First-principles data

r²SCAN+rVV10 run on tetragonal Ta8Ti [No. 139] finished: bulk modulus = 190 GPa
r2SCAN run on triclinic Ti8ZrAl7N16 [No. 2] finished: energy of formation = -1.6 eV per atom